Simulation summary

r2SCAN meta-GGA predicts that interstitial Ag in Gd2Mo3O12 (P-421m) has a volume that one added Ag atom takes up of -2.4 Å³ and a change of the cell's net moment with one Ag atom added of 0.00 μB.

r²SCAN+rVV10 predicts that a silver interstitial defect in BeCdTe2 (No. 33) has a volume that one added Ag atom takes up of 16.1 Å³ and a change of the cell's net moment with one Ag atom added of 0.00 μB.

r²SCAN+rVV10 predicts that interstitial Ag in Hg2Cd2ZnTe5 (I-4m2) has a volume that one added Ag atom takes up of 19.8 Å³ and a change of the cell's net moment with one Ag atom added of 0.00 μB.

r2SCAN meta-GGA predicts that a silver interstitial defect in BaNb4O17Ti3 (No. 63) has a volume that one added Ag atom takes up of 6.9 Å³ and a change of the cell's net moment with one Ag atom added of 0.97 μB.

r²SCAN+rVV10 gives a silver interstitial defect in SeTeZn2 (No. 115) a volume that one added Ag atom takes up of 20.4 Å³ and a change of the cell's net moment with one Ag atom added of 0.00 μB.

r²SCAN+rVV10 predicts that a silver interstitial defect in Cd4S3Se (No. 31) has a volume that one added Ag atom takes up of 17.2 Å³ and a change of the cell's net moment with one Ag atom added of 0.00 μB.

r2SCAN meta-GGA gives a silver interstitial defect in β-digallium triselenide (No. 9) a volume that one added Ag atom takes up of 36.7 Å³ and a change of the cell's net moment with one Ag atom added of 0.00 μB.

r²SCAN+rVV10 gives a silver interstitial in AgIn3P2Te2 (No. 115) a volume that one added Ag atom takes up of 17.6 Å³ and a change of the cell's net moment with one Ag atom added of 0.00 μB.